Calculated properties

Q: What does revTPSS give for Re8CrFeSi6 in I-42m, No. 121 (remark: doubtful: it includes the strain energy of another functional's geometry)?
A: The mixing energy relative to Re4CrSi3 and Re4FeSi3 in the I4/mcm structure is 3.886 meV per atom.